DFT results

Calculations on a neutral B atom on Ga's site in clean GaAs(001) with the c(4×4)β reconstruction (1.28 nm² surface cell) with r²SCAN+rVV10 yield an avg. B-host bond length (B in atomic layer 3) of 2.11 Å, an average B bond length to host neighbours, 5th atomic layer of 2.15 Å, a mean length of the B atom's bonds to the host (in the seventh atomic layer) of 2.16 Å and an average length of the B–host bonds in the ninth atomic layer of 2.16 Å.